Computed values

formula; system; method; remark; Bader atomic charge Q of the attacked magnesium centre [e]; Bader charge q(O) of the leaving atom [e]; Bader charge on the attacking H atom of the molecule [e]; Bader effective charge of the H atom that undergoes transfer [e]
vitreous MgSiO3; reaction Mg-O + H2 → Mg-H + H-O of one molecule with one Mg-O bond, at one 2.02 Å bond picked for a low product, with the attacked Mg bonded to 5 O, and the leaving O to 1 Si and 2 Mg at angles of 91° and 137° to the bond, in the product; r2SCAN+rVV10; "a learned potential made the glass; other bonds change too"; 1.67; -1.53; -0.75; 0.67